Compound  Case  Method  Minimum N-Rh distance [Å]  N solute Bader net charge [e]  Grain boundary expansion relative to the clean boundary, measured along the boundary normal [Å]
fcc Rh Σ5 (310)[001] symmetric tilt grain boundary with N segregant  interstitial solute, areal density 4.38 nm⁻²  DFT-r2SCAN  1.92  -0.90  0.24